We ran r²SCAN+rVV10 on a surface Ni atom (bonded to 6 Al and 4 Ni, and to Si of the adsorbate; 0.1 Å below the adsorbate-free surface's top heavy atom) beside reacted SiHCl3 (split into Cl2HSi (on Ni) and Cl (on Al and Ni)) on pristine NiAl(110) (adsorption density 1.08 nm⁻²) (remark: other products may be lower) and found that its d_min(Ni–Al) is 2.42 Å, its d_max(Ni–Al) is 2.50 Å, its min. Ni-Ni bond distance is 2.79 Å, its d_max(Ni–Ni) is 2.96 Å and its Ni–Si(ads) bond length is 2.18 Å.